Calculated properties

| Compound | System | Functional | Remark | Hf-O bond length of the newly formed bond in the product [Å] |
|---|---|---|---|---|
| a-SiO₂ surface, OH coverage 4.1 nm⁻² | reaction O-H* + O-Hf(NEtMe)3* → (O)2Hf(NEtMe)2* + HNEtMe (later ligand exchange; following O-H* + Hf(NEtMe)4 → O-Hf(NEtMe)3* + HNEtMe; the grafted Hf is bonded to one O of the surface), A = 1.45 nm² per surface cell | r²SCAN+rVV10 | may be largely strain; one patch of a glass that a learned potential made | 2.01 |